First-principles data

K3Na6As2P (Immm) (+3% biaxial strain in the (010) plane) was studied in HSE06 hybrid DFT, where its computed bandgap energy equals 1.09 eV.

CaRhP (P6₃/mmc) was studied in r2SCAN meta-GGA, where its ρ equals 4.934 g/cm³, its average distance from each atom to its closest neighbor equals 2.568 Å, its cell parameter a equals 3.949 Å, its cell length c equals 8.671 Å and its mean Rh-site bond distance (CN = 3) equals 2.280 Å.

CoIrGe₂ (Pmc2₁) was studied in GGA-PBEsol, where its G_VRH equals 80.30 GPa, its Hill-averaged Young's modulus equals 210.9 GPa, its Poisson's ratio (Voigt–Reuss–Hill average) equals 0.313, its polycrystalline P-wave velocity equals 4.979 km/s, its transverse elastic wave velocity in the polycrystal equals 2.597 km/s and its Debye temperature from elastic constants equals 360.5 K.

ZrSi2-type HfSi₂ was studied in r2SCAN meta-GGA (remark: without LO-TO splitting), where its maximum zone-center phonon frequency (no LO-TO splitting) equals 456 cm^-1.

ordered Sn₀.₁Ge₀.₃Si₀.₆ (Imm2) (+3% biaxial strain in the (100) plane) was studied in r2SCAN meta-GGA, where its cell parameter a equals 3.921 Å, its unit-cell parameter b equals 4.085 Å, its cell length c equals 28.98 Å, its ρ equals 3.614 g/cm³, its average distance from each atom to its closest neighbor equals 2.440 Å and its shortest Ge–neighbor distance in the first coordination shell equals 2.425 Å.

SiC (Cmmm) (+1.6% biaxial strain in the (001) plane, other dimensions held) was studied in PET-OMat-S+D3(BJ) (machine-learned potential), where its elastic strain energy equals 6.842 meV atom⁻¹ and its avg. in-plane stress (+ = tension) equals 4.550 GPa.

CaPdSb₂O₆ (R3) was studied in GGA-PBEsol (remark: doubtful), where its ε∞ (isotropic average) equals 7.161 and its mean long-wavelength refractive index equals 2.676.

CuAgCdGeS₂Te₂ (P1) was studied in MACE-MPA-0 (machine-learned potential), where its transverse elastic wave velocity in the polycrystal equals 1.637 km/s and its Debye temperature from elastic constants equals 184.1 K.

Within DFT-LDA, PbCd₄Te₂Se₃ (Cm) (remark: doubtful: the cell and its end members may not have kept one structure) is found to have an excess enthalpy over a mechanical mixture of Imm2 PbCd₄Te₅ and Imm2 PbCd₄Se₅ of -7.44 meV atom⁻¹.

TaAu₅ (C2/m) (at 6 GPa) was studied in r2SCAN meta-GGA, where its maximum first-shell bond length around gold equals 3.092 Å and its volume change equals -3.464 %.

PrScSi (I4/mmm) was studied in PBEsol+U, where its magnetic moment per atom equals 0.93 Bohr magnetons per atom.

NaBeSb (P6₃/mmc) was studied in r2SCAN meta-GGA, where its low-frequency dielectric constant equals 12.6.

Within WC, Ti₃Zn₂Ga (Cmmm) is found to have a DOS near EF (about ±0.2 eV) of 0.938 states/eV per atom.

Within HSE06 hybrid DFT, Rb2Ga2SiGe (P-6m2) (+1% biaxial strain in the (0001) plane) is found to have a computed bandgap energy of 0.59 eV.

Within LAK, ZrInSn2 (P4/mmm) is found to have a volume of 24.7 A^3/atom.

Within GGA-PBEsol, ScRhCuMg (F4̄3m) is found to have a Debye temperature from elastic constants of 318.8 K.